Calculated properties

At the DFT (r2SCAN) level, Ti diffusion along the coincidence interface of Ru(0001) with Al-terminated α-Al2O3(0001) (3:1 surface unit cells, twist angle 30°, in-plane strain in Al<sub>2</sub>O<sub>3</sub> of -1.6% and -1.6%) (remark: this method missed its lab check; an idealized interface; the cell's two interfaces act on each other across the thin layer) shows an E<sub>m</sub>(Ti_Ru–V_Ru) along [2-1-10] of 2.06 eV, an E<sub>m</sub>(Ti_Ru–V_Ru) along [01-10] of 2.06 eV, a Ti interstitial(cy) migration barrier along [2-1-10] of 1.49 eV and a Ti interstitial(cy) migration barrier along [01-10] of 1.49 eV.

According to r2SCAN on HSE06 geometries, Fe on Ga's site next to Sn on Ga's site in wurtzite GaN (P63mc) (charge +1, spin 5/2, about Cs symmetry, nucleus: N with 3 Ga at 1.95 Å and 1 Fe at 1.96 Å, 1.96 Å from the atom with the most spin, mean of 2 alike) has a C<sub>Q</sub>(¹⁴N) of -0.73 MHz and an integrated spin magnetization in the atom's Voronoi volume of 0.190 electrons.

At the RPBE//rev-vdW-DF2 level, the decomposition of chemisorbed or physisorbed RuO(OH) to surface-bound RuO<sub>2</sub> and H on Al/Ru-terminated RuAl(110) (remark: this method puts whole depositions too far uphill) shows a ΔE<sub>r</sub> (each adsorbed species calculated separately) of 0.03 eV.

At the DFT (PBEsol) level, Co<sub>35</sub>W<sub>65</sub> with an amorphous structure (melt-quenched, ferromagnetic initial moments) (remark: not fully relaxed; a learned potential made the glass) shows a density d of 16.8 g/cm^3.